| formula | system | method | remark | E_seg at the most favorable segregation site, relative to a substitutional site in bulk W (negative if bound) [eV] |
|---|---|---|---|---|
| F at the W(110)/TiN(111) coincidence interface with N-terminated TiN | solute coverage 1 atom per 0.99 nm², 14:13 coincidence cell, 0.8° rotation, TiN strained 0.8% and -2.2% | DFT-PBEsol | not checked against measurements; an idealized interface, with no sites tried inside the TiN | -3.24 |
| Si at the bcc W Σ5 (310)[001] symmetric tilt GB | one solute per 0.79 nm² of boundary area | DFT-r2SCAN | this method missed its lab check | -1.14 |